Computed values

interstitial O at the coincidence interface of Al3Sc(111) with N-terminated TiN(111), most stable site, one solute atom per 0.87 nm², matched at 1:4 surface cells, rotated by 0°, TiN strained by -3.4% and -3.4% by r2SCAN (remark: an idealized interface, with no sites tried inside the TiN) -> shortest O-Al distance from the solute 1.80 Å, shortest O-Sc distance from the solute 2.07 Å, Voronoi volume of the O solute 10.2 Å³
RuAl(110)/TiN(111) CSL heterointerface (N-terminated TiN) with interstitial O, most stable site, one solute atom per 1.64 nm², matched at 13:21 surface cells, rotated by 11.3°, TiN strained by 1.7% and -1.2% by r2SCAN (remark: an idealized interface, with no sites tried inside the TiN) -> shortest O-Al distance from the solute 1.77 Å, shortest O-Ru distance from the solute 2.03 Å, Bader charge of the O solute -1.45 e, Voronoi volume of the O solute 8.8 Å³
oxygen interstitial impurity at the Σ3 (112)[1-10] symmetric tilt grain boundary of CsCl-type RuAl, most stable site, one solute atom per 0.87 nm² by r2SCAN (remark: the host has moments that may be an artifact) -> shortest O-Al distance from the solute 1.80 Å, shortest O-Ru distance from the solute 2.21 Å, Bader charge of the O solute -1.51 e, Voronoi volume of the O solute 9.0 Å³
interstitial O at the coincidence interface of Al3Sc(111) with O-terminated α-quartz SiO2(0001), most stable site, one solute atom per 0.87 nm², matched at 3:4 surface cells, rotated by 30°, SiO2 strained by 1.7% and 1.7% by r2SCAN (remark: an idealized interface, with no sites tried inside the SiO2; the partner has distorted; a lower structure may exist) -> shortest O-Al distance from the solute 1.89 Å, shortest O-Sc distance from the solute 2.00 Å, Bader charge of the O solute -1.50 e, Voronoi volume of the O solute 14.9 Å³
oxygen interstitial impurity at the Σ3 (112)[1-10] symmetric tilt grain boundary of CsCl-type RhAl, most stable site, one solute atom per 0.87 nm² by r2SCAN -> shortest O-Al distance from the solute 1.80 Å, shortest O-Rh distance from the solute 2.21 Å, Bader charge of the O solute -1.71 e, Voronoi volume of the O solute 9.3 Å³